When a single Ti adatom on Ta(110) is calculated with r2SCAN+rVV10 (remark: functionals disagree on its spin), the closest Ta separation at the diffusion saddle point (lowest-barrier hop) is 2.61 Å, the adatom height at the transition state of the easiest hop, relative to the clean surface's outermost atom is 2.07 Å, the q_Bader at the saddle point of the easiest hop is 0.54 e and the absolute Hirshfeld spin moment of the adatom at the saddle point of the easiest hop is 1.71 μ_B.